Calculated properties

At the rMS-RPBEl level, Hf4Y2C3N3 (P2/m) (remark: doubtful: it includes the strain energy of another functional's geometry) shows a ΔH_f of -1.26 eV atom⁻¹.

At the HSE06 level, a (0001) slab of lutetium oxide (Lu2O3) (R-3c) (4.9-Å-thick slab) shows a computed direct band gap of 3.552 eV. As measured, bulk Lu2O3 (cubic, Ia-3) has a band gap of 5.8 eV.

According to PBEsol, barium gallium germanide (Ba4GaGe7) (P-6m2) (remark: doubtful: the cell and its end members may not have kept one structure) has an energy of mixing ΔE_mix (reference states: BaGa2 and BaGe2, both in space group P6/mmm) of -12.19 meV atom⁻¹.

According to HSE06, the (11-20) surface of Mg2CdHgSe4 (P3m1) (10.7 Å film) has an electron affinity χ of 4.00 eV.

According to PBEsol, a (11-20)-oriented intermetallic TiNiAl2 surface (P3m1) (9.8-Å-thick slab) has an electron work function of 3.68 eV.

According to r2SCAN, a (10-10)-oriented intermetallic Mg5Cu surface (P-62m) (18.4-Å-thick slab) has a density of states within about 0.2 eV of the Fermi energy of 0.348 states/eV per atom.

At the HSE06 level, neutral Hf on the Zr site in calcium hafnium zirconium antimonide (Ca2HfZrSb4) (P2/m) (32-atom supercell, elemental reference states) (remark: doubtful: it includes the strain energy of another functional's geometry) shows a ΔE_f of 0.30 eV.

At the HISS level, a (11-20) slab of strontium lanthanum phosphide (SrLa2P) (R3m) (4.1-Å-thick slab) shows a density of states within about 0.2 eV of the Fermi energy of 1.067 states/eV per atom.